Simulation summary

Mo3TaB2C2 (space group Amm2) / DFT (r2SCAN) / mean Bader charge (Ta) 1.91 e / mean Bader charge (Mo) 1.00 e / mean Bader charge (B) -0.76 e / mean Bader charge (C) -1.70 e
ScSe2Br2 (space group P-1) / r2SCAN+rVV10 / nearest neighbours (Se–Se) 2.25 Å / nearest neighbours (Sc–Br) 2.62 Å